Computed values

We ran DFT-PBE on ScGa2BP4 (space group Pm) (at 8 GPa) and found that its effective mass of electrons is 0.49 m0. When W2Mo2Se7Te (space group P3m1) is calculated with vdW-DF-C09 (remark: doubtful: it includes the strain energy of another functional's geometry), the E_f is -0.51 eV/atom.